{"formula": "FePd4Ag", "sg": "#47", "xc": "r²SCAN + spin-orbit coupling", "magnetocrystalline anisotropy energy per unit volume [MJ/m³]": 0.0035, "MAE [meV per magnetic atom]": 0.0020}
{"formula": "Mn2PdS4", "sg": "#12", "xc": "r²SCAN + spin-orbit coupling", "magnetocrystalline anisotropy energy per unit volume [MJ/m³]": 0.098, "MAE [meV per magnetic atom]": 0.037}
{"formula": "YMn2Al2C", "sg": "#123", "xc": "r²SCAN + spin-orbit coupling", "magnetocrystalline anisotropy energy per unit volume [MJ/m³]": -0.027, "MAE [meV per magnetic atom]": -0.0078}
{"formula": "Fe5Zn4", "sg": "#139", "xc": "r²SCAN + spin-orbit coupling", "magnetocrystalline anisotropy energy per unit volume [MJ/m³]": 0.39, "MAE [meV per magnetic atom]": 0.055, "anisotropy field B_a [T]": 0.73, "hardness parameter κ": 0.52, "BH_max limit [kJ/m³]": 363}
{"formula": "Sr2MnWO6", "sg": "C2/m", "xc": "r²SCAN + spin-orbit coupling", "magnetocrystalline anisotropy energy per unit volume [MJ/m³]": 0.015}
{"formula": "Ni14PtGe", "sg": "#38", "xc": "r²SCAN + spin-orbit coupling", "magnetocrystalline anisotropy energy per unit volume [MJ/m³]": 0.25, "MAE [meV per magnetic atom]": 0.020, "anisotropy field B_a [T]": 0.98, "hardness parameter κ": 0.87, "BH_max limit [kJ/m³]": 84}
{"formula": "MnFeSn4", "sg": "I422", "xc": "r²SCAN + spin-orbit coupling", "magnetocrystalline anisotropy energy per unit volume [MJ/m³]": 0.046, "MAE [meV per magnetic atom]": 0.017}
{"formula": "VMnP", "sg": "Pnma", "xc": "r²SCAN + spin-orbit coupling", "magnetocrystalline anisotropy energy per unit volume [MJ/m³]": 0.030, "MAE [meV per magnetic atom]": 0.0067}
{"formula": "Cr2RhTe6", "sg": "#162", "xc": "r²SCAN + spin-orbit coupling", "magnetocrystalline anisotropy energy per unit volume [MJ/m³]": 1.03, "MAE [meV per magnetic atom]": 0.74}
{"formula": "CrAl3", "sg": "#139", "xc": "r²SCAN + spin-orbit coupling", "magnetocrystalline anisotropy energy per unit volume [MJ/m³]": -0.14, "MAE [meV per magnetic atom]": -0.052}
{"formula": "Hf4Fe3Ir", "sg": "#47", "xc": "r²SCAN + spin-orbit coupling", "magnetocrystalline anisotropy energy per unit volume [MJ/m³]": 0.58, "MAE [meV per magnetic atom]": 0.16}
{"formula": "NiRuRh2", "sg": "#123", "xc": "r²SCAN + spin-orbit coupling", "magnetocrystalline anisotropy energy per unit volume [MJ/m³]": -0.23, "MAE [meV per magnetic atom]": -0.073}
{"formula": "LuMn2", "sg": "#63", "xc": "r²SCAN + spin-orbit coupling", "magnetocrystalline anisotropy energy per unit volume [MJ/m³]": 1.77, "MAE [meV per magnetic atom]": 0.30}
{"formula": "Ta3MnRu4", "sg": "#47", "xc": "r²SCAN + spin-orbit coupling", "magnetocrystalline anisotropy energy per unit volume [MJ/m³]": 0.37, "MAE [meV per magnetic atom]": 0.28}
{"formula": "La2CoAgN", "sg": "P4/mmm", "xc": "r²SCAN + spin-orbit coupling", "magnetocrystalline anisotropy energy per unit volume [MJ/m³]": 0.077, "MAE [meV per magnetic atom]": 0.050}
{"formula": "Cr2VS4", "sg": "C2/m", "xc": "r²SCAN + spin-orbit coupling", "magnetocrystalline anisotropy energy per unit volume [MJ/m³]": 0.039, "MAE [meV per magnetic atom]": 0.0095}
{"formula": "K2LiMnH6", "sg": "P-3m1", "xc": "r²SCAN + spin-orbit coupling", "magnetocrystalline anisotropy energy per unit volume [MJ/m³]": -0.40, "MAE [meV per magnetic atom]": -0.33}
{"formula": "TiCoIr2", "sg": "P4/mmm", "xc": "r²SCAN + spin-orbit coupling", "magnetocrystalline anisotropy energy per unit volume [MJ/m³]": 3.47, "MAE [meV per magnetic atom]": 1.2}
{"formula": "FeCoPt3", "sg": "P21/m", "xc": "r²SCAN + spin-orbit coupling", "magnetocrystalline anisotropy energy per unit volume [MJ/m³]": 0.81, "MAE [meV per magnetic atom]": 0.18, "anisotropy field B_a [T]": 1.9, "hardness parameter κ": 0.95, "BH_max limit [kJ/m³]": 224}
{"formula": "TaNbCo6", "sg": "#25", "xc": "r²SCAN + spin-orbit coupling", "magnetocrystalline anisotropy energy per unit volume [MJ/m³]": 1.45, "MAE [meV per magnetic atom]": 0.15}
{"formula": "V3S2", "sg": "#139", "xc": "r²SCAN + spin-orbit coupling", "magnetocrystalline anisotropy energy per unit volume [MJ/m³]": 0.050, "MAE [meV per magnetic atom]": 0.0077}
{"formula": "ZrMoCr", "sg": "#74", "xc": "r²SCAN + spin-orbit coupling", "magnetocrystalline anisotropy energy per unit volume [MJ/m³]": 0.41, "MAE [meV per magnetic atom]": 0.13}
{"formula": "Sr3EuCl8", "sg": "I4/mmm", "xc": "r²SCAN + spin-orbit coupling", "magnetocrystalline anisotropy energy per unit volume [MJ/m³]": -0.0041, "MAE [meV per magnetic atom]": -0.0086}
{"formula": "MnNiP", "sg": "#189", "xc": "r²SCAN + spin-orbit coupling", "magnetocrystalline anisotropy energy per unit volume [MJ/m³]": 0.36, "MAE [meV per magnetic atom]": 0.079}
{"formula": "CeCrSbO6", "sg": "P-31c", "xc": "r²SCAN + spin-orbit coupling", "magnetocrystalline anisotropy energy per unit volume [MJ/m³]": 0.014, "MAE [meV per magnetic atom]": 0.0096}
{"formula": "Mo2CrRh9", "sg": "#123", "xc": "r²SCAN + spin-orbit coupling", "magnetocrystalline anisotropy energy per unit volume [MJ/m³]": 0.17, "MAE [meV per magnetic atom]": 0.18}
{"formula": "Sc6Fe2Ga", "sg": "#71", "xc": "r²SCAN + spin-orbit coupling", "magnetocrystalline anisotropy energy per unit volume [MJ/m³]": 0.022, "MAE [meV per magnetic atom]": 0.012}
{"formula": "Co2IrPd", "sg": "R-3m", "xc": "r²SCAN + spin-orbit coupling", "magnetocrystalline anisotropy energy per unit volume [MJ/m³]": 1.90, "MAE [meV per magnetic atom]": 0.31, "anisotropy field B_a [T]": 4.4, "hardness parameter κ": 1.42, "BH_max limit [kJ/m³]": 235}
{"formula": "ZrNb2Fe9", "sg": "#166", "xc": "r²SCAN + spin-orbit coupling", "magnetocrystalline anisotropy energy per unit volume [MJ/m³]": 0.24, "MAE [meV per magnetic atom]": 0.027, "anisotropy field B_a [T]": 0.46, "hardness parameter κ": 0.41, "BH_max limit [kJ/m³]": 315}
{"formula": "FeCo3", "sg": "#139", "xc": "r²SCAN + spin-orbit coupling", "magnetocrystalline anisotropy energy per unit volume [MJ/m³]": -0.23, "MAE [meV per magnetic atom]": -0.016}
{"formula": "Fe(SeO3)F", "sg": "P21/c", "xc": "r²SCAN + spin-orbit coupling", "magnetocrystalline anisotropy energy per unit volume [MJ/m³]": 0.092, "MAE [meV per magnetic atom]": 0.045}
{"formula": "Fe4Co8Ga3Ge", "sg": "#166", "xc": "r²SCAN + spin-orbit coupling", "magnetocrystalline anisotropy energy per unit volume [MJ/m³]": -0.058, "MAE [meV per magnetic atom]": -0.0056}